Simulation summary

hybrid DFT (HSE06) run on HZO (HfZrO4) [Pc, No. 7], La–Y complex (LaZr–YZr), ordered mixed crystal finished: association energy for EF = Ev + Eg/2 (positive means attraction) = -0.15 eV, association energy for n-type limit, EF = Ec (positive means attraction) = -0.15 eV, association energy for neutral defects (positive means attraction) = 0.66 eV